Computed values

Crystal; Space group; Functional; Smallest separation between any tellurium atom and another atom [angstrom]
TeAsBr; P2₁/m, No. 11; HSE06+D3; 2.695